Calculated properties

| compound | case | method | shortest bond from adsorbate N to surface Y [Å] | largest change in N-N bond length on adsorption [Å] |
|---|---|---|---|---|
| N₂ on bare C-type (bixbyite) Y₂O₃(111) | molecular adsorption, coverage 0.52 nm⁻² | r2SCAN+rVV10 | 2.75 | 0.001 |